formula & space group & case & functional & remark & result \\
\hline
trigonal calcium nitride (11-20) & P-3m1 & 7.7 Å thin film & PET-MAD-S 1.6 (machine-learned potential) & - & γ_surf 1.10 J/m^2 \\
two-layer pseudowollastonite (calcium metasilicate) & - & - & r2SCAN+D4 & - & computed largest gap near E_F 5.455 eV; computed energy gap between occupied and unoccupied states 5.455 eV \\
tetragonal Ti2Pt2Pd & P4/mbm & zinc at the platinum position, substituted fraction x = 1/12 & DFT (r2SCAN) & - & unit-cell edge length a 7.268 angstrom; c lattice constant 3.024 angstrom; average of the 11 shortest interatomic distances from the doping site 2.717 angstrom; atomic volume change ΔΩ/Ω_0 -0.130 % \\
Hf3Zr3CN5 & Pmm2 & O substituting for N (site 3 of 5), 1 in 10 & OFR2 & - & density of states N(E) averaged over approximately E_F ± 0.4 eV 0.290 states/eV per atom \\
NaPbIrH6 & F-43m & - & SCAN & - & electron effective mass m* 0.50 mₑ \\
orthorhombic ordered Cs2Ba0.5Ca0.5Cl2I0.5Br1.5 & Amm2 & - & hybrid DFT (HSE06) & doubtful: the cell and its end members may not have kept one structure & formation energy referenced to the Amm2 phases of Cs4Ca2Cl4IBr3 and Cs4Ba2Cl4IBr3 -3.021 meV/atom \\
TaB2 & I41/amd & (100) surface, 9.5 Å film & r2SCAN+D3(BJ)+SOC & - & density of states N(E) averaged over approximately E_F ± 0.2 eV 0.219 states/eV per atom \\
triclinic Cu2C3S3 & P-1 & beryllium at the sulfur position (site 1 of 3), substituted fraction x = 1/12 & N12 & doubtful: it includes the strain energy of another functional's geometry & substitution energy E_sub 1.92 eV \\